Calculated properties

Within r²SCAN, rhombohedral CsGeBr3 [R3m, No. 160] is found to have a cost of alternating chains (X) in r2SCAN of 0.26 eV/Å², a cost of alternating along a chain (X) in r2SCAN of 6.4 eV/Å² and a least force constant against tilts in r2SCAN of 0.21 eV/Å² for each anion that moves.